Q: What does r2SCAN+U give for the (10-1) surface of FeP3O11 (C2/c) (ending in O over O, from the bulk band edges)?
A: The conduction band minimum below the vacuum level is 6.9 eV.

Task: estimate the r2SCAN+rVV10 result for a (110)-oriented AgMg<sub>2</sub>InSe<sub>4</sub> surface (Cm) (outermost layer Ag, subsurface Se, from the bulk band edges).
Answer: conduction band minimum below the vacuum level 4.7 eV

Task: estimate the HSE result for a (001)-oriented CsBa<sub>2</sub>Cr<sub>2</sub>F<sub>11</sub> surface (I4/mmm) (outermost layer CsF, subsurface Cr, from the bulk band edges).
Answer: conduction band minimum below the vacuum level 1.0 eV

Q: What does HSE give for a (100)-oriented MgNb<sub>2</sub>S<sub>4</sub> surface (Pnnm) (outermost layer 2 S, subsurface MgNb<sub>2</sub>, from the bulk band edges)?
A: The conduction band minimum below the vacuum level is 4.0 eV.

Task: estimate the HSE result for a (110)-oriented tetragonal perovskite BaTiO<sub>3</sub> surface (outermost layer half a layer of O, subsurface BaTiO, from the bulk band edges).
Answer: conduction band minimum below the vacuum level 3.4 eV
In the lab, BaTiO3 (P4mm) shows an electron affinity of 3.82 eV.

Q: What does r2SCAN+U+rVV10 give for a (10-11)-oriented Rb<sub>3</sub>V<sub>2</sub>Br<sub>9</sub> surface (P6<sub>3</sub>/mmc) (outermost layer Br, subsurface Rb, from the bulk band edges)?
A: The conduction band minimum below the vacuum level is 4.9 eV.

Q: What does r²SCAN give for a (001)-oriented Sr<sub>2</sub>LaTa<sub>3</sub>O<sub>11</sub> surface (Immm) (outermost layer Sr, subsurface 2 O, from the bulk band edges)?
A: The conduction band minimum below the vacuum level is 3.1 eV.

Task: estimate the HSE result for a (10-10)-oriented Cs<sub>3</sub>W<sub>2</sub>Cl<sub>9</sub> surface (P6<sub>3</sub>/mmc) (outermost layer half a layer of CsCl, subsurface 2 Cl, CsW, Cl, 2 Cl, Cl, CsW, 2 Cl, CsCl and 2 Cl, from the bulk band edges).
Answer: conduction band minimum below the vacuum level 1.9 eV

Q: What does HSE give for a (11-1)-oriented LaCuTeSe surface (P2<sub>1</sub>/c) (outermost layer Te, subsurface Cu, from the bulk band edges)?
A: The conduction band minimum below the vacuum level is 4.1 eV.

Q: What does r²SCAN give for a (100)-oriented Y<sub>3</sub>BiO<sub>3</sub> surface (C2/m) (outermost layer O, subsurface YBi, from the bulk band edges)?
A: The conduction band minimum below the vacuum level is 2.1 eV.

Task: estimate the HSE result for a (100)-oriented IO<sub>2</sub>F surface (P2<sub>1</sub>2<sub>1</sub>2<sub>1</sub>) (outermost layer F, subsurface I and O, from the bulk band edges).
Answer: conduction band minimum below the vacuum level 3.5 eV

Q: What does r2SCAN+rVV10 give for a (010)-oriented Ba<sub>2</sub>P<sub>2</sub>S<sub>6</sub> surface (P2<sub>1</sub>/c) (outermost layer half a layer of S, subsurface half a layer of S and P, from the bulk band edges)?
A: The conduction band minimum below the vacuum level is 2.9 eV.

Q: What does HSE give for a (111)-oriented K<sub>6</sub>Co<sub>2</sub>O<sub>5</sub> surface (P4<sub>2</sub>/mnm) (outermost layer K<sub>2</sub>O, subsurface K, from the bulk band edges)?
A: The conduction band minimum below the vacuum level is -0.4 eV.

Q: What does HSE give for a (001)-oriented Bi<sub>2</sub>TeO<sub>6</sub> surface (Cmce) (outermost layer half a layer of Bi<sub>2</sub>Te, subsurface O, from the bulk band edges)?
A: The conduction band minimum below the vacuum level is 3.1 eV.

Task: estimate the HSE result for a (0001)-oriented Ba<sub>3</sub>V<sub>2</sub>Se<sub>8</sub> surface (R-3m) (outermost layer Ba, subsurface 3 Se, from the bulk band edges).
Answer: conduction band minimum below the vacuum level 2.7 eV

Q: What does r²SCAN give for the (101) surface of Na2SnO3 (C2/c) (ending in O over Na2SnO, from the bulk band edges)?
A: The conduction band minimum below the vacuum level is 2.3 eV.